DFT results

- Si-doped Σ9 (114)[1-10] symmetric tilt grain boundary in bcc Mo, substituted for Mo, areal solute concentration 4.75 atoms/nm²: LAK + Landauer transport (remark: the same calculation in r2SCAN missed its lab check on pure metals' clean boundaries) Δγ_GB (specific resistance change from the clean GB) 0.46 fΩ m², resistance-area product 1.42 fΩ m², mean probability of electron backscattering at the interface 62.7 %, area-normalised Landauer conductance, G/A 0.4425 ×10¹⁵ S/m²
- Co solute at the (11-24)[1-100] STGB in hcp Ru, substituted for Ru, areal solute concentration 3.1 atoms/nm²: LDA + Landauer transport (remark: the same calculation in r2SCAN missed its lab check on pure metals' clean boundaries; the functionals differ widely on the added resistance; what a magnetic solute adds depends strongly on the functional; the functionals differ on the solute's moment; may not be converged; its magnetic state is unsure) Δγ_GB (specific resistance change from the clean GB) -0.016 fΩ m², resistance-area product 0.718 fΩ m², mean probability of electron backscattering at the interface 55.8 %, area-normalised Landauer conductance, G/A 0.7776 ×10¹⁵ S/m²
- C-decorated Σ5 (210)[001] symmetric tilt GB in face-centred cubic Ir, interstitial dopant, areal concentration 6.05×10¹⁸ m⁻²: PBEsol + Landauer transport (remark: the same calculation in r2SCAN missed its lab check on pure metals' clean boundaries; the solute changed the boundary's structure; may not be converged) Δγ_GB (specific resistance change from the clean GB) 0.451 fΩ m², resistance-area product 0.899 fΩ m², mean probability of electron backscattering at the interface 65.0 %, area-normalised Landauer conductance, G/A 0.7230 ×10¹⁵ S/m²
- Ta_Co substitution at the Σ11 (113)[1-10] STGB in CaF2-type CoSi2, solute concentration per unit boundary area: 1.07 nm⁻²: LAK + Landauer transport (remark: the same calculation in r2SCAN missed its lab check on pure metals' clean boundaries; may not be converged) Δγ_GB (specific resistance change from the clean GB) 0.43 fΩ m², resistance-area product 2.49 fΩ m², mean probability of electron backscattering at the interface 66.4 %, area-normalised Landauer conductance, G/A 0.2665 ×10¹⁵ S/m²